monoclinic HfO2, yttrium substituting for hafnium adjacent to tantalum substituting for hafnium (Y_Hf–Ta_Hf), charge +1, spin 1/2, about C1 symmetry, nucleus: Y with 7 O at 2.16 to 2.37 Å, part of the defect, 2.37 Å from the atom with the most spin; DD-PBE0 on HSE06 geometries; net unpaired spin inside the atomic Voronoi polyhedron: -0.004 electrons